{"compound": "GaAlNP", "space_group": "Pmm2, orthorhombic", "method": "DFT (PBE)", "lowest optical phonon at the zone centre (negative if imaginary) [cm⁻¹]": 148.0}